{"compound": "Si", "system": "substitutional Rh", "method": "G0W0 from r2SCAN + r2SCAN relaxation energies", "remark": "not converged with the cell's size; less sure for a partly filled d or f shell; a charge may not be stable; not checked against measurements", "ε(0/−1) − Ev [eV]": 1.18, "experiment": "Si (Fd-3m): defect level below the conduction band = 0.33 eV (for Rh, acceptor, substitutional, hydrogenated sample)"}
{"compound": "GeSi3", "space_group": "P-4m2", "system": "Ta on Ge's site, an ordered alloy", "method": "r2SCAN with HSE06 band edges", "remark": "spin-orbit coupling matters here, and is left out; less sure for a partly filled d or f shell; this method missed its lab check", "ε(+1/0) − Ev [eV]": 0.25, "Ec − ε(+1/0) [eV]": 0.68, "ε(0/−1) − Ev [eV]": 0.65, "Ec − ε(0/−1) [eV]": 0.27}